Computed values

In<sub>3</sub>AlGa<sub>2</sub>P<sub>3</sub>As<sub>3</sub> [P31c] was studied in HSEsol (remark: doubtful: it includes the strain energy of another functional's geometry), where its energy relative to the P31m ordering with 67% unlike pairs equals 0.060 meV/atom.
Ga3Al3As2PSb3 [P31m] (P31m order with 33% unlike pairs) was studied in SCAN (remark: doubtful: it includes the strain energy of another functional's geometry), where its energy relative to the P31m ordering with 67% unlike pairs equals 2.124 meV/atom.